rev-vdW-DF2 predicts that the elementary step SiCl2I2* → SiCl2I* + I* on the Ru/Si-terminated (110) surface of RuSi in the CsCl structure type (remark: this method missed its lab check; it probably has a faster way to split) has an activation barrier from the adsorbed reactant of 0.13 eV and an energy of the transition state relative to the gas-phase reactant of -0.96 eV.

DFT-LDA gives o-ZrO2 (Pca2₁, polar) ((011) film at -3% biaxial strain, single domain, axis 1 the long one and 3 along the polarization as counted from fluorite) (remark: not checked against measurements) a piezoelectric constant d33,f of a clamped film (along its normal) of -2.05 pm/V.

rev-vdW-DF2 gives an antiparallel bilayer of WS2 on MoS2 in AbA BaB stacking (sites lettered from the bottom, anions in capitals, strained to a common lattice, doped by two symmetric gates, carriers at 300 K, atoms held fixed, steps are vacuum above minus below, each extrapolated to the plane midway between the outermost atoms) (remark: the same calculation in r2SCAN+rVV10 missed its lab check) an electrostatic potential step with 3×10¹³ electrons per cm² of 161.4 mV.

HSE06 on r²SCAN geometries predicts that a Zn atom (bonded to 4 O; 3.59 Å from the defect) at interstitial H (charge +1; as a hydroxyl; nearest metals Zn at 2.4 Å, Ga at 2.5 Å, Ga at 2.5 Å, In at 2.6 Å and In at 3.0 Å) in amorphous InGaZnO4 of low density (5.53 g/cm³) (remark: such values missed their lab check; a learned potential made the glass; the sign means little, as η is near 1) has a quadrupole coupling C_Q of ⁶⁷Zn of 24.2 MHz.

rev-vdW-DF2 gives Mo(PF3)6 adsorbed on Si-terminated hexagonal MoSi2(10-11) (remark: this method missed its lab check) an adsorption energy (negative if bound) of -0.50 eV and a formation energy (against Mo(s), HF(g), PH3(g) and H2(g)) of -11.96 eV.

r²SCAN predicts that platinum incorporated on the hafnium sublattice in HfZrO4 [Pc, No. 7] (net spin 1 μB at charge +1 and 0 μB at charge 0) (remark: such values missed their lab check) has an effective phonon energy (charge +1, along the +1/0 configuration coordinate) of 33 meV, a relaxation energy (charge 0, from the geometry of charge +1) of 0.84 eV, a Huang Rhys factor (charge 0, from the geometry of charge +1) of 19, an effective phonon energy (charge 0, along the +1/0 configuration coordinate) of 35 meV and an emission width at 0 K (electron capture at charge +1) of 0.49 eV.

PBEsol on HSE06 geometries predicts that an O vacancy (charge 0; 5.8 Å into the amorphous Al2O3 from the interface; nearest its centre are Al at 1.4 Å, Al at 1.7 Å and O at 2.6 Å) in a stack of Al2O3/cation-terminated In0.5Ga0.5As(001) (remark: atoms' shifts narrowly missed their lab check; one small model of the interface; the alloy is an ordered stand-in) has an initial-state Al 2p binding-energy shift caused by the defect (one atom 1.4 Å from the defect's centre) of 0.02 eV, an initial-state Al 2p binding-energy shift caused by the defect (one atom 1.7 Å from the defect's centre) of -0.20 eV, an initial-state O 1s binding-energy shift caused by the defect (one atom 2.6 Å from the defect's centre, the lower in value of 2 sorts there) of 0.10 eV, an initial-state O 1s binding-energy shift caused by the defect (one atom 2.6 Å from the defect's centre, the higher in value of 2 sorts there) of 0.42 eV, an initial-state Al 2p binding-energy shift caused by the defect (one atom 2.6 Å from the defect's centre) of 0.18 eV and an initial-state O 1s binding-energy shift caused by the defect (one atom 2.7 Å from the defect's centre) of 0.16 eV.

PBE0-D3(BJ)//ωB97X-D3(BJ) predicts that gaseous Mo(CO)2(NH3) (name: amminedicarbonylmolybdenum) (remark: not checked against measurements) has an anion vertical detachment energy of 0.78 eV.

rev-vdW-DF2 predicts that HCOO_ads on ruthenium (10-15) has a net Bader charge on the adsorbate of -0.59 e, a work function change on adsorption (one adsorbate per 1.35 nm²) of -0.15 eV and a highest harmonic wavenumber of the adsorbate of 2970 cm-1.

rev-vdW-DF2//r²SCAN+rVV10 predicts that the removal of one surface atom as MoF4(g) on Mo(110) + 28.6 F/nm² (adsorbed on the bare surface) (0.84 nm² cell) (remark: not checked against measurements; a rebuilt layer, which a real surface needn't reach; an upper bound) has a removal energy (at the easiest site found, with any ligands taken from the surface) of 2.78 eV.

HSE gives hydrogen incorporated on the nitrogen sublattice in h-BN [P6_3/mmc, No. 194] a distance from the H atom to its nearest neighbour, B (charge +2) of 1.43 Å, a displacement of the H atom from the lattice site (charge +2) of 0.25 Å, a distance from the H atom to its nearest neighbour, B (charge 0) of 1.18 Å, a displacement of the H atom from the lattice site (charge 0) of 1.44 Å, a distance from the H atom to its nearest neighbour, B (charge -1) of 1.17 Å and a displacement of the H atom from the lattice site (charge -1) of 1.50 Å.

ωB97M-V//r²SCAN+rVV10 predicts that Hf(NEtMe)4 adsorbed on β-Si3N4(0001) with 6.0 OH and 6.0 NH per nm² (coverage 0.67 per nm², reacted: HfC12H33N4 (with H from the surface, on O)) (remark: not checked against measurements; the surface is metastable, as it has a lower form; other products may be lower) has a reactive adsorption energy from the gas (negative if exothermic) of -2.17 eV.